First-principles data

orthorhombic MgSiN2 (space group Pna21), Ca substituting for Mg, 1 in 8 by HSE06 → substitution energy 0.4 eV
Mg$_2$Cd$_3$S$_4$Se (space group Imm2) by r2SCAN+rVV10 (remark: doubtful: it includes the strain energy of another functional's geometry) → formation energy -1.1 eV/atom
AgCu8Sn3 (space group C2), neutral Ag-on-Sn antisite (next to 12 Cu), 48-atom cell, from the pure elements by r2SCAN+rVV10+SOC (remark: doubtful: it includes the strain energy of another functional's geometry) → formation energy 0.2 eV
La$_4$YGa$_5$ (space group P4/mmm), (110) face, film thickness 10.3 Å by PET-MAD-S 1.6 (machine-learned potential) → surface energy 0.8 J/m2
Hf3CuGa3 (space group C2/m), Ta substituting for Hf (9-fold site), 1 in 18 by BEEF-vdW → density of states within about 0.4 eV of the Fermi level 0.570 states/eV per atom
cadmium selenide (CdSe) (space group Fm$\bar{3}$m), niobium at the cadmium position (NbCd), 1/16 substitution by r2SCAN (remark: doubtful) → substitution energy 0.9 eV
Ta$_5$Ru$_6$Ni (space group Immm) by SevenNet-l3i5 (machine-learned potential) (remark: doubtful: it relaxed to a cell whose proportions differ from the given one's by over 8%) → lowest optical phonon at the zone centre (negative if imaginary) -52.75 cm⁻¹
HfSnSe$_4$ (space group P2$_1$/m), two-dimensional structure, 2-layer stack by r2SCAN+D3(BJ) → ionization energy 6.2 eV
Mg2Cu3Ga (space group P63/mmc), Sn substituting for Ga, 1 in 6 by PBEsol → substitution energy 0.4 eV
YRuSb$_2$ (space group P4/nmm), (100) face, film thickness 13.0 Å by r2SCAN → surface energy 1.1 J/m2
LiRuO3 (space group P21/m), (001) surface, 7.1 Å film by r2SCAN → work function 5.9 eV
orthorhombic perovskite terbium cobaltite by r2SCAN → net magnetic moment 1.3 μB/atom
Na$_2$LiPSe$_4$ (space group I$\bar{4}$), (100) face, film thickness 7.1 Å by PBEsol+D3(BJ) (remark: doubtful: it includes the strain energy of another functional's geometry) → surface energy 0.4 J/m2
Ti7Co6 (space group R-3m), neutral O interstitial, 52-atom cell by r2SCAN → largest shift of a host atom 0.351 Å
Fe3Co2Ni7 (space group C2), (001) surface, 12.1 Å film by r2SCAN (remark: doubtful) → spin polarisation near the Fermi level -56.22 %
Ba$_4$SrB$_3$N$_6$ (space group Im$\bar{3}$m), neutral barium vacancy defect (VBa), supercell of 28 atoms by LDA → density of states within about 0.4 eV of the Fermi level 0.000 states/eV per atom
Sr$_2$Pt$_2$InSn$_3$ (space group Cm), (010) face, film thickness 8.9 Å by PBEsol → calculated band gap 0.0 eV
SrAg4 (space group I4/mmm), (100) surface, 6.4 Å film by HISS+SOC (remark: doubtful: it includes the strain energy of another functional's geometry) → surface energy 0.7 J/m2
Mg$_3$NiIn$_3$Ge$_2$ (space group P$\bar{6}$2m) by LDA (remark: doubtful: it includes the strain energy of another functional's geometry) → formation energy -0.2 eV/atom
AgCu$_4$Al$_2$ (space group I4/mmm), (100) face, film thickness 4.5 Å by r2SCAN → calculated band gap 0.0 eV
β-arsenic tritelluride (space group R$\bar{3}$m), tantalum at the arsenic position (TaAs), 1/14 substitution by r2SCAN+D3(BJ) → lattice constant a 4.059 Å, mean distance from the doped site to its 6 nearest neighbours 2.794 Å, change in volume per atom 0.132 %
K$_2$MgC$_2$O$_6$ (space group R$\bar{3}$m), neutral carbon vacancy defect (VC), pure-element reservoirs, 33-atom supercell by r2SCAN (remark: doubtful: it includes the strain energy of another functional's geometry) → formation energy 10.1 eV
Y$_4$Ru$_3$Ni (space group I4/mmm), (100) face, film thickness 7.1 Å by PBEsol → work function 3.8 eV
Zr$_5$Sn$_4$ (space group P6$_3$/mcm) by LDA → density of states within about 0.4 eV of the Fermi level 0.574 states/eV per atom
potassium iron trifluoride (KFeF$_3$) (space group Pm$\bar{3}$m) by r2SCAN+rVV10 (remark: doubtful: the run may have ended in a false, metastable or unconverged electronic or spin state) → density of states within about 0.4 eV of the Fermi level 0.642 states/eV per atom
Hg$_2$Zn$_3$Se$_4$Te (space group R3m) by PBEsol → volume 26 Å³/atom
MoW$_3$Au$_8$ (space group Imm2) by r2SCAN → density of states within about 0.4 eV of the Fermi level 0.718 states/eV per atom, energy of mixing from MoAu2 and WAu2 in the Cmcm structure -1.072 meV/atom
D019 Ti$_3$Sn (space group P6$_3$/mmc), magnesium at the tin position (MgSn), 1/6 substitution by mBEEF → substitution energy 1.9 eV
SrCuP (space group P-6m2), neutral He interstitial, 24-atom cell, from the pure elements by PBEsol → formation energy 1.0 eV
RuCu$_3$Al$_6$ (space group P3m1), cadmium at the aluminum position (CdAl) (site 1 of 6), 1/18 substitution by LDA → density of states within about 0.4 eV of the Fermi level 0.233 states/eV per atom
Mg2VO4 (space group Fd-3m), Cl substituting for O, 1 in 16 by r2SCAN-L → density of states within about 0.4 eV of the Fermi level 0.324 states/eV per atom, spin polarisation near the Fermi level 99.81 %, net spin moment of the cell 5 μB, largest spin moment on one atom 1.673 μB
In$_2$Ga$_2$P$_3$As (space group Cm), (010) face, film thickness 8.1 Å by HISS → calculated smallest direct gap 2.670 eV